Computed values

Within r2SCAN, Ni on the Al site (Ni(Al)) in YPd5Al2 [Fmmm] (1 in every 8 substituted) is found to have a lattice constant c of 14.94 Å, a mean distance from the doped site to its 12 nearest neighbours of 2.671 Å and a change in volume per atom of -0.607 %. Ga2B5P6Sb [R3m] was studied in HSE03+SOC, where its calculated widest gap near the Fermi level equals 0.396 eV and its calculated gap between filled and empty levels equals 0.396 eV. Within vdW-DF, ordered La2Hf0.5Zr0.5RuAs2O2 [I-42m] (remark: doubtful: it includes the strain energy of another functional's geometry) is found to have a formation energy of -2.1 eV/atom. Within r2SCAN, Sn substituting for Bi in LaPd6Bi [P4/mmm] (1 in 4) is found to have a density of states within about 0.4 eV of the Fermi level of 0.333 states/eV per atom.